crystal; system; method; remark; result
Si(100)-(2×1), with one H on each dimer atom; band of the antisymmetric C-H stretch of CH2 bonded to C and N (one mode per cell) at the reacting site after the step Si-H* + Hf(NEtMe)4 → Si-Hf(NEtMe)3* + HNEtMe, 1.2 nm² cell; rev-vdW-DF2; the product may have lower forms; mean length of the stretching bonds 1.113 Å
alpha-cristobalite SiO₂ (101) surface carrying 4.9 × 10¹⁴ single silanols/cm²; "band of the Si-O stretch of OH bonded to Hf and Si (mixed with the motion of the slab's own bonds; one mode per cell) at the reacting site after the step O-H* + HfCl4 → O-HfCl3* + HCl, cell covering 1.6 square nanometres"; r2SCAN+rVV10; the product may have lower forms; "mean length of the stretching bonds 1.675 Å; Cartesian force constant between the bond's two atoms (along the bond) 18.7 eV/Å²"